Computed values

Pt8In2P (Cmmm), Ge substituting for In, 1 in 6 / PBEsol / density of states within about 0.4 eV of the Fermi energy: 0.412 states/eV per atom
Sc4RuCu2Zn (R-3m, rhombohedral), neutral Sc vacancy defect (VSc) (next to 4 Cu, 3 Ru, 6 Sc and 1 Zn), 32-atom supercell / PBEsol / density of states within about 0.4 eV of the Fermi energy: 0.678 states/eV per atom
Tl2Se2O5 (P1, triclinic) / HSE06 / cell parameter a: 4.999 Å / unit-cell edge length b: 6.320 Å / lattice parameter c: 7.570 Å
Co2PtNi(1 0 0) (I4/mmm, tetragonal), 3.6-Å-thick slab / r2SCAN+rVV10 (remark: doubtful) / density of states within about 0.2 eV of the Fermi energy: 0.881 states/eV per atom